Calculated properties

1. alpha-MnO2, at 300 K: r2SCAN+U lattice thermal conductivity 62 W/(m K), phonon thermal conductivity of the isotopically pure crystal 62 W/(m K), lattice contribution to the thermal conductivity with 100 nm grains 26 W/(m K), lattice thermal diffusivity 25 mm²/s, constant-volume volumetric heat capacity ρc_v 2.51 MJ/(m³ K), anharmonic phonon line width in % of frequency (heat-capacity-weighted average) 0.43; vs lab value: thermal conductivity = 0.65 W/(m K) (α, 300 K, n-type, hydrothermally synthesized sample)